At the r2SCAN+rVV10 level, Rb2GeCl4F2 (space group C2/m) shows a mean Bader basin volume (Rb) of 26.4 Å³, a mean Bader basin volume (Ge) of 7.5 Å³, a mean Bader basin volume (Cl) of 30.1 Å³ and a mean Bader basin volume (F) of 17.1 Å³.

At the r²SCAN level, Zr<sub>2</sub>Pt<sub>2</sub>In (space group P4/mbm, No. 127) shows a mean Bader basin volume (Zr) of 13.6 Å³, a mean Bader basin volume (Pt) of 24.1 Å³ and a mean Bader basin volume (In) of 22.2 Å³.

According to r²SCAN, PbBe2(PO4)2 (space group P21/c) has a mean Bader basin volume (Pb) of 21.9 Å³, a mean Bader basin volume (Be) of 1.4 Å³, a mean Bader basin volume (P) of 2.7 Å³ and a mean Bader basin volume (O) of 15.5 Å³.

At the r²SCAN level, Hf<sub>2</sub>Ni<sub>2</sub>Ir (space group P4/mbm, No. 127) shows a mean Bader basin volume (Hf) of 12.5 Å³, a mean Bader basin volume (Ni) of 14.2 Å³ and a mean Bader basin volume (Ir) of 22.2 Å³.

According to r2SCAN+rVV10, BaRhBi<sub>2</sub> (space group Cmcm, No. 63) has a mean Bader basin volume (Ba) of 28.5 Å³, a mean Bader basin volume (Rh) of 23.2 Å³ and a mean Bader basin volume (Bi) of 33.2 Å³.

According to r2SCAN+rVV10, At<sub>3</sub>Cl<sub>2</sub> (space group P1, No. 1) has a mean Bader basin volume (At) of 44.7 Å³ and a mean Bader basin volume (Cl) of 31.5 Å³.

According to r²SCAN, Rb<sub>3</sub>Na<sub>2</sub>GaF<sub>9</sub> (space group P-3m1, No. 164) has a mean Bader basin volume (Rb) of 23.9 Å³, a mean Bader basin volume (Na) of 7.5 Å³, a mean Bader basin volume (Ga) of 6.4 Å³ and a mean Bader basin volume (F) of 15.1 Å³.

According to r2SCAN+rVV10, SmDyNCl<sub>3</sub> (space group C2/m, No. 12) has a mean Bader basin volume (Sm) of 17.0 Å³, a mean Bader basin volume (Dy) of 15.0 Å³, a mean Bader basin volume (N) of 17.0 Å³ and a mean Bader basin volume (Cl) of 29.0 Å³.

At the r²SCAN level, Y8P3NS3 (space group R-3m) shows a mean Bader basin volume (Y) of 17.6 Å³, a mean Bader basin volume (P) of 30.7 Å³, a mean Bader basin volume (N) of 18.9 Å³ and a mean Bader basin volume (S) of 28.2 Å³.

According to r2SCAN+rVV10, Li2PbThTe4 (space group P2/m) has a mean Bader basin volume (Li) of 4.4 Å³, a mean Bader basin volume (Pb) of 26.5 Å³, a mean Bader basin volume (Th) of 24.1 Å³ and a mean Bader basin volume (Te) of 46.2 Å³.

At the r²SCAN level, Ba<sub>2</sub>Ag<sub>4</sub>InGa<sub>3</sub> (space group P-4m2, No. 115) shows a mean Bader basin volume (Ba) of 27.1 Å³, a mean Bader basin volume (Ag) of 24.8 Å³, a mean Bader basin volume (In) of 25.1 Å³ and a mean Bader basin volume (Ga) of 21.5 Å³.

According to r²SCAN, YScPtCu (space group Amm2, No. 38) has a mean Bader basin volume (Y) of 15.8 Å³, a mean Bader basin volume (Sc) of 12.1 Å³, a mean Bader basin volume (Pt) of 29.8 Å³ and a mean Bader basin volume (Cu) of 22.5 Å³.

According to r²SCAN, Sr<sub>3</sub>Zn<sub>2</sub>Ga<sub>4</sub> (space group C2/m, No. 12) has a mean Bader basin volume (Sr) of 20.8 Å³, a mean Bader basin volume (Zn) of 25.2 Å³ and a mean Bader basin volume (Ga) of 29.3 Å³.

According to r²SCAN, LiAu<sub>5</sub> (space group Cmmm, No. 65) has a mean Bader basin volume (Li) of 3.3 Å³ and a mean Bader basin volume (Au) of 19.4 Å³.

According to r²SCAN, Rh<sub>5</sub>Pt<sub>4</sub>Ga<sub>4</sub> (space group I4/m, No. 87) has a mean Bader basin volume (Rh) of 15.1 Å³, a mean Bader basin volume (Pt) of 17.4 Å³ and a mean Bader basin volume (Ga) of 10.2 Å³.

According to r²SCAN, RbLa(SO4)2 (space group P2/c) has a mean Bader basin volume (Rb) of 27.2 Å³, a mean Bader basin volume (La) of 18.1 Å³, a mean Bader basin volume (S) of 3.6 Å³ and a mean Bader basin volume (O) of 17.2 Å³.

According to r²SCAN, Ni5CuGe3 (space group P63/mcm) has a mean Bader basin volume (Ni) of 11.0 Å³, a mean Bader basin volume (Cu) of 10.7 Å³ and a mean Bader basin volume (Ge) of 13.2 Å³.

At the r²SCAN level, Mg<sub>4</sub>PdCu (space group I422, No. 97) shows a mean Bader basin volume (Mg) of 9.2 Å³, a mean Bader basin volume (Pd) of 40.8 Å³ and a mean Bader basin volume (Cu) of 32.3 Å³.

According to r2SCAN+rVV10, Tl<sub>2</sub>ZrI<sub>5</sub>Cl (space group I4mm, No. 107) has a mean Bader basin volume (Tl) of 35.7 Å³, a mean Bader basin volume (Zr) of 13.5 Å³, a mean Bader basin volume (I) of 45.2 Å³ and a mean Bader basin volume (Cl) of 33.5 Å³.

At the r²SCAN level, LaMg2Ga4 (space group Immm) shows a mean Bader basin volume (La) of 23.3 Å³, a mean Bader basin volume (Mg) of 8.0 Å³ and a mean Bader basin volume (Ga) of 28.4 Å³.

At the r²SCAN level, Ca<sub>3</sub>Ge<sub>5</sub> (space group Cmcm, No. 63) shows a mean Bader basin volume (Ca) of 14.4 Å³ and a mean Bader basin volume (Ge) of 27.4 Å³.

At the r²SCAN level, Sr2Pd6Si (space group R-3m) shows a mean Bader basin volume (Sr) of 16.5 Å³, a mean Bader basin volume (Pd) of 20.4 Å³ and a mean Bader basin volume (Si) of 11.7 Å³.

At the r²SCAN level, KEr2Cu3Se5 (space group Cmcm) shows a mean Bader basin volume (K) of 20.9 Å³, a mean Bader basin volume (Er) of 15.0 Å³, a mean Bader basin volume (Cu) of 14.7 Å³ and a mean Bader basin volume (Se) of 29.9 Å³.

At the r2SCAN+rVV10 level, SrTeS3 (space group P21/m) shows a mean Bader basin volume (Sr) of 18.7 Å³, a mean Bader basin volume (Te) of 20.4 Å³ and a mean Bader basin volume (S) of 28.9 Å³.

According to r²SCAN, Au<sub>5</sub>Zn<sub>6</sub>Ga (space group Cmmm, No. 65) has a mean Bader basin volume (Au) of 20.2 Å³, a mean Bader basin volume (Zn) of 11.8 Å³ and a mean Bader basin volume (Ga) of 16.0 Å³.

According to r²SCAN, ScNiAuIn (space group F-43m, No. 216) has a mean Bader basin volume (Sc) of 10.6 Å³, a mean Bader basin volume (Ni) of 16.8 Å³, a mean Bader basin volume (Au) of 23.5 Å³ and a mean Bader basin volume (In) of 17.8 Å³.

According to r²SCAN, CoGe<sub>2</sub> (space group Pnnm, No. 58) has a mean Bader basin volume (Co) of 12.5 Å³ and a mean Bader basin volume (Ge) of 16.9 Å³.

According to r2SCAN+U+rVV10, BiCrI<sub>6</sub> (space group C2, No. 5) has a mean Bader basin volume (Bi) of 24.2 Å³, a mean Bader basin volume (Cr) of 11.8 Å³ and a mean Bader basin volume (I) of 46.1 Å³.

According to r2SCAN+rVV10, SrCuSbSe<sub>3</sub> (space group P2<sub>1</sub>/m, No. 11) has a mean Bader basin volume (Sr) of 19.4 Å³, a mean Bader basin volume (Cu) of 13.8 Å³, a mean Bader basin volume (Sb) of 21.2 Å³ and a mean Bader basin volume (Se) of 32.3 Å³.

According to r2SCAN+U, tetragonal Sr2NdCu2NbO8 (space group I4/mcm) has a mean Bader basin volume (Sr) of 16.3 Å³, a mean Bader basin volume (Nd) of 15.3 Å³, a mean Bader basin volume (Cu) of 9.6 Å³, a mean Bader basin volume (Nb) of 8.8 Å³ and a mean Bader basin volume (O) of 12.7 Å³.

According to r²SCAN, Pt6AuIn (space group P4/mmm) has a mean Bader basin volume (Pt) of 16.6 Å³, a mean Bader basin volume (Au) of 15.7 Å³ and a mean Bader basin volume (In) of 12.5 Å³.

According to r²SCAN, TiNi<sub>2</sub>Cu (space group Pmmn, No. 59) has a mean Bader basin volume (Ti) of 9.2 Å³, a mean Bader basin volume (Ni) of 12.9 Å³ and a mean Bader basin volume (Cu) of 12.2 Å³.